Simulation summary

outward hopping of atomic F at the Nb(110) facet, 1.6 at./nm² of F, subsurface-to-surface migration between the most stable sites, starting depth up to 2.15 Å
functional: r2SCAN+rVV10 on rescaled rev-vdW-DF2 geometries
remark: not checked against measurements
energy barrier for the entire pathway, neglecting zero-point vibrational energy: 0.32 eV

fluorine ingress at the θ-CuAl$_2$(001) surface with Al termination, 5.5 F/nm² (4/cell), weakest-bound adatom, surface → subsurface (≤ 2.15 Å deep), most stable site of each, rest on the surface
functional: rev-vdW-DF2
remark: not checked against measurements; the saddle leads to a state with another adatom moved
energy barrier for the entire pathway, neglecting zero-point vibrational energy: 1.85 eV
ZPE-corrected barrier minus uncorrected barrier: -0.02 eV

hydroxylated anatase TiO$_2$(001) with 4.7 terminal OH/nm², reaction O-H* + MoO2Cl2 → O-MoO2Cl* + HCl (first ligand exchange), periodic surface cell, 1.28 nm²
functional: rev-vdW-DF2//r2SCAN+rVV10
remark: r2SCAN+rVV10 missed its lab check on barriers; a more strongly bound state lies off this path; the path ends above the lowest product, and the step's own rise may be far lower
overall reaction barrier, maximum energy rise from any state to a subsequent state, including product desorption: 0.68 eV

outward hopping of atomic O at the Ru(10-11) facet, weakest-bound of 3 O adatoms per supercell (4.5 atoms/nm²), from its preferred site 2.15 to 4.3 Å below the surface to its preferred subsurface site in the top 2.15 Å, others still adsorbed
functional: RPBE on rescaled rev-vdW-DF2 geometries
remark: not checked against measurements
energy barrier for the entire pathway, neglecting zero-point vibrational energy: 1.44 eV

β-Si3N4(0001) with 6.0 NH2 and 6.0 NH per nm², reaction N-H* + RuCp2 → N-Ru(C5H5)* + CpH (first ligand exchange), 1.50 nm² cell
functional: HSE06-D3(BJ)//r2SCAN+rVV10
remark: r2SCAN+rVV10 missed its lab check on barriers; the path ends above the lowest product, and the step's own rise may be far lower
overall reaction barrier, maximum energy rise from any state to a subsequent state, including product desorption: 3.34 eV

α-Al$_2$O$_3$(0001) slab with a fluorinated surface holding 15.3 F per nm², ligand transfer F* + Al(CH3)3 → CH3* + AlF(CH3)2, which hands CH3 to a top Al atom (originally bonded to 3 O and 3 F; already with 1 CH3 in place of as many F), 1.37 nm^2 surface supercell
functional: rev-vdW-DF2//r2SCAN+rVV10
remark: r2SCAN+rVV10 missed its lab check on barriers; a surface atom is also pulled from its site; other bonds change too; the product has a lower form
overall activation energy with desorption included, taken as the largest climb from any state to a later one: 2.69 eV

diffusion of subsurface B toward the Si-terminated PtSi(011) surface, b<a<c axes, B at 1.3 atoms per nm², from the minimum-energy site in the 0–2.37 Å depth range to the minimum-energy site at the surface
functional: RPBE on rescaled rev-vdW-DF2 geometries
remark: not checked against measurements; a host atom moved far off its site; a lower route may have been missed; the saddle leads to a state with a displaced host atom
energy barrier for the entire pathway, neglecting zero-point vibrational energy: 0.70 eV

SiO$_2$(101) (α-cristobalite, 4.9 single silanols/nm²), reaction O-In(acac)2* + H2O → O-In(OH)(acac)* + Hacac (co-reactant's ligand exchange; following O-H* + In(acac)3 → O-In(acac)2* + Hacac; the grafted In is bonded to one O and one OH of the surface), slab area 1.63 nm² per cell
functional: HSE06-D3(BJ)//r2SCAN+rVV10
remark: r2SCAN+rVV10 missed its lab check on barriers; a higher saddle may lie on the way; a lower path may exist; the path ends above the lowest product, and the step's own rise may be far lower
effective barrier with desorption included (largest climb from any state to a later one along the reaction path): 2.21 eV

hydroxylated hexagonal La2O3(0001), with 10.0 OH per nm², reaction O-H* + O-AlCl2* → (O)2AlCl* + HCl (later ligand exchange; following O-H* + AlCl3 → O-AlCl2* + HCl; the grafted Al is bonded to one O and one OH of the surface), 1.20 nm² cell
functional: rev-vdW-DF2//r2SCAN+rVV10
remark: r2SCAN+rVV10 missed its lab check on barriers; the products lie above the transition state; the saddle covers only part of the step
overall reaction barrier, maximum energy rise from any state to a subsequent state, including product desorption: 2.02 eV

diffusion of H toward the bulk at the Si/Ti-terminated Ti$_5$Si$_3$(0001) surface, from the most stable adsorbed state of H to its most stable absorbed state at depth ≤ 2.15 Å, at 2.1 atoms/nm²
functional: rev-vdW-DF2
remark: not checked against measurements
energy barrier for the entire pathway, neglecting zero-point vibrational energy: 0.80 eV
ZPE-corrected barrier minus uncorrected barrier: -0.06 eV
attempt frequency at 300 °C: 1.1e+13 s⁻¹

diffusion of subsurface H toward the Si-terminated ZrSi$_2$(021) surface, axes c < a < b, 1.6 H atoms/nm², from its most stable site 2.58 to 5.16 Å deep to that up to 2.58 Å deep
functional: r2SCAN+rVV10 on rescaled rev-vdW-DF2 geometries
remark: not checked against measurements
energy barrier for the entire pathway, neglecting zero-point vibrational energy: 0.26 eV

bulkward diffusion of H at Co(0001) (ferromagnetic), adsorbed hydrogen at 14.7 atoms per nm² (7 per cell), only the most loosely bound atom below the surface, moving from its most favorable site at most 2.15 Å deep to the most favorable one between 2.15 and 4.3 Å deep
functional: BEEF-vdW on rescaled rev-vdW-DF2 geometries
remark: not checked against measurements
energy barrier for the entire pathway, neglecting zero-point vibrational energy: 0.56 eV

(0001) surface of GaN with three quarters of the topmost gallium atoms capped by OH and the remainder by H$_2$O, etch step *Ga + *OH + HBr(g) → *Ga-Br + H2O(g) (HBr turning OH into H2O), 1.05 nm^2 surface supercell
functional: HSE06-D3(BJ)//r2SCAN+rVV10
remark: not checked against measurements; a better way to the gas may need less; a higher saddle may lie on the way; other bonds change too; the polar slab has an unscreened field; the saddle covers only a later part of the step; the saddle may be that of another motion; the surface is metastable, as it has a lower form
overall activation energy with desorption included, taken as the largest climb from any state to a later one: 0.31 eV

inward diffusion of oxygen at the Si-terminated (021) surface of C49 TiSi$_2$, axes a < c < b, 1.2 O atoms/nm², from its most stable site on the surface to that up to 2.37 Å deep
functional: BEEF-vdW on rescaled rev-vdW-DF2 geometries
remark: not checked against measurements; the real surface would probably be partly covered by its own adatoms; the saddle leads to a state with a displaced host atom
energy barrier for the entire pathway, neglecting zero-point vibrational energy: 2.72 eV

hydroxylated β-Ga$_2$O$_3$(010), with 5.8 terminal OH and 5.8 bridging OH per nm², reaction O-H* + Sn(NMe2)4 → O-Sn(NMe2)3* + HNMe2 (first ligand exchange), slab area 1.37 nm² per cell
functional: RPBE//r2SCAN+rVV10
remark: r2SCAN+rVV10 missed its lab check on barriers; a lower path may exist; the path ends above the lowest product, and the step's own rise may be far lower
effective barrier with desorption included (largest climb from any state to a later one along the reaction path): 1.20 eV

outward diffusion of F at the Cu(100) surface, 1.7 F atoms/nm², from its most stable site 2.15 to 4.3 Å deep to that on the surface
functional: RPBE on rescaled rev-vdW-DF2 geometries
remark: not checked against measurements; a lower route may have been missed; the saddle leads to a state with a displaced host atom
energy barrier for the entire pathway, neglecting zero-point vibrational energy: 0.04 eV

amorphous InGaZnO$_4$ with 6.9 OH/nm², reaction O-WCl4* + H2O → O-WCl3(OH)* + HCl (co-reactant's ligand exchange; following O-H* + WCl5 → O-WCl4* + HCl; the grafted W is bonded to one O and one OH of the surface), periodic surface cell, 1.16 nm²
functional: HSE06-D3(BJ)//r2SCAN+rVV10
remark: r2SCAN+rVV10 missed its lab check on barriers; a higher saddle may lie on the way; a lower path may exist; charge probably enters the slab's conduction band, so it's sensitive to the k-mesh and method; its electronic state is in doubt; one patch of a glass that a learned potential made; other bonds change too; the barrier may be largely the molecule's release from another site; the reference surface relaxed to a lower form; the starting fragment isn't quite the equation's
overall reaction barrier, maximum energy rise from any state to a subsequent state, including product desorption: 1.80 eV

InF3(01-12), ligand transfer F* + SiHCl(CH3)2 → Cl* + SiHF(CH3)2, which hands Cl to a top In atom (originally bonded to 6 F), 1.17 nm² cell
functional: ωB97M-V//r2SCAN+rVV10
remark: r2SCAN+rVV10 missed its lab check on barriers; a more strongly bound state lies off this path
overall activation energy with desorption included, taken as the largest climb from any state to a later one: 0.49 eV

bulkward diffusion of F at RuSi(110) with the CsCl structure (Ru/Si termination), 1.4 × 10¹⁴ F atoms/cm², migration from the most favorable site no deeper than 2.15 Å to the most favorable one 2.15–4.3 Å deep
functional: RPBE on rescaled rev-vdW-DF2 geometries
remark: not checked against measurements; the shallow and deep sites lie at nearly one depth; a host atom moved far off its site; metastable, as a structure with a displaced host atom lies lower
energy barrier for the entire pathway, neglecting zero-point vibrational energy: 0.05 eV

amorphous HfO$_2$ with 6.7 OH/nm², reaction O-H* + MoO2Cl2 → O-MoO2Cl* + HCl (first ligand exchange), periodic surface cell, 1.19 nm²
functional: HSE06-D3(BJ)//r2SCAN+rVV10
remark: r2SCAN+rVV10 missed its lab check on barriers; one patch of a glass that a learned potential made; other bonds change too; the path ends above the lowest product, and the step's own rise may be far lower; the saddle may be that of another motion
overall reaction barrier, maximum energy rise from any state to a subsequent state, including product desorption: 1.14 eV

Cl-covered W(110) (0.9 Cl atoms per nm² on the terrace), etch step *WO + *Cl → WOCl(g) (the W is an adatom, and takes Cl from the terrace), 1.13 nm^2 surface supercell
functional: r2SCAN+rVV10
remark: not checked against measurements; a higher saddle may lie on the way; the open-shell product is less sure; the saddle may be that of another motion
overall activation energy with desorption included, taken as the largest climb from any state to a later one: 6.73 eV

diffusion of N toward the bulk at the Si/Ti-terminated TiSi(210) surface, axes b < c < a, the most weakly bound atom of an adsorbed layer of 5.1 N atoms/nm² (5 per cell), with the others left on the surface, from its most stable site on the surface to that up to 2.15 Å deep
functional: r2SCAN+rVV10 on rescaled rev-vdW-DF2 geometries
remark: not checked against measurements
energy barrier for the entire pathway, neglecting zero-point vibrational energy: 1.22 eV

Si(110), with one H on each top Si atom, etch step (*Si)(*SiH)2Si• + Cl2(g) → (*Si)(*SiH)2SiCl + Cl(g) (the dangling bond taking Cl from Cl2), 1.25 nm² cell
functional: HSE06-D3(BJ)//r2SCAN+rVV10
remark: this method missed its lab check on barriers; no saddle was found; other bonds change too; semilocal DFT tends to lower or remove radicals' barriers; the barrier from the intact adsorbed state is unknown
effective barrier (largest energy rise from an earlier to a later state along the pathway, including desorption): 1.70 eV

ZnF$_2$(110), ligand transfer F* + SOCl2 → Cl* + SOFCl, which hands Cl to a top Zn atom (originally bonded to 5 F), 1.65 nm^2 surface supercell
functional: HSE06-D3(BJ)//r2SCAN+rVV10
remark: r2SCAN+rVV10 missed its lab check on barriers; a lower path may exist; a more strongly bound state lies off this path
overall activation energy with desorption included, taken as the largest climb from any state to a later one: 0.84 eV